First-principles data

HfO2 in Pca21, Ti on Hf's site next to Y on Hf's site, charge 0, spin 1/2, about C1 symmetry, nucleus: Hf with 7 O at 2.04 to 2.22 Å, 3.19 Å from the atom with the most spin by PBEsol on HSE06 geometries (remark: hardly checked against measurements for such a metal; a lower, rearranged state exists; the electron may be partly the host's own; the isotropic part lacks core polarization) → isotropic hyperfine coupling constant of ¹⁷⁷Hf -4.81 MHz, axial part (A∥ − A_iso)/2 of the ¹⁷⁷Hf hyperfine tensor -0.17 MHz